DFT results

PBE predicts that Cs2MnCrO4 in C2221 has a splitting between majority- and minority-spin CBMs of 0.74 eV.
r2SCAN gives Fe8Ru3Ir5 in Pm-3m a net magnetization of 0.00 μ_B/atom.